Calculated properties

Compound  Symmetry  System  Functional  Remark  Surface energy [J/m²]  lab value
MoPt  Pmma  (110) surface, 4.6 Å film  MACE-MPA-0 (machine-learned potential)  -  2.36  -
Ga3B2P3Sb2  R3m  (11-20) surface, 3.8 Å film  r2SCAN+SOC  doubtful: it includes the strain energy of another functional's geometry  0.39  -
monoclinic aluminum oxide (Al$_2$O$_3$)  P2$_1$/c, monoclinic  (010) slab, 18.0 Å film  WC  doubtful: it includes the strain energy of another functional's geometry  1.61  Al2O3 (phase not stated): mean surface energy 0.905 J/m² (polycrystal)
trigonal Mg$_7$In$_2$ (10$\bar{1}$0) surface  P$\bar{3}$1m, trigonal  9.5 Å film  DFT (r2SCAN)  -  0.67  -
monoclinic CaY$_3$Bi$_4$ (110) surface  P2/c, monoclinic  11.2 Å film  DFT (r2SCAN)  -  0.74  -
orthorhombic MgZrN$_2$ (001) surface  Pnma, orthorhombic  11.1 Å film  DFT (LDA)  doubtful: it includes the strain energy of another functional's geometry  1.68  -
perovskite YRuO$_3$ (001) surface  -  7.7 Å film  hybrid DFT (HSE06)  doubtful: it includes the strain energy of another functional's geometry  1.61  -
B19 MoRh (100) surface  -  6.6 Å film  DFT (r2SCAN)  -  2.62  -
orthorhombic BaMgAg (001) surface  Pnma, orthorhombic  17.9 Å film  DFT (r2SCAN)  -  0.56  -
orthorhombic TiPtGe$_2$ (010) surface  Pmc2$_1$, orthorhombic  19.3 Å film  r2SCAN+rVV10  doubtful: it includes the strain energy of another functional's geometry  1.66  -
rhombohedral Ba$_2$Pd$_6$CuP (11$\bar{2}$0) surface  R$\bar{3}$m, rhombohedral  13.6 Å film  PET-OMat-S (machine-learned potential)  -  0.77  -
Sr2PdNiAs4  Amm2  (110) surface, 7.8 Å film  DFT (PBEsol)  -  0.85  -
tetragonal Pb$_3$Sn$_2$SSe$_4$ (100) surface  I4/mmm, tetragonal  4.2 Å film  hybrid DFT (HSE06)  doubtful: it includes the strain energy of another functional's geometry  0.14  -
AgGa4Al3  C2/m  (010) surface, 4.3 Å film  hybrid DFT (HSE06)  doubtful: it includes the strain energy of another functional's geometry  0.70  -
monoclinic aluminium niobate (AlNbO$_4$)  C2/c, monoclinic  (010) slab, 10.1 Å film  r2SCAN+rVV10  -  1.96  -
tetragonal Ga$_5$As$_4$Sb (100) surface  I$\bar{4}$m2, tetragonal  6.1 Å film  DFT (PBEsol)  -  0.69  -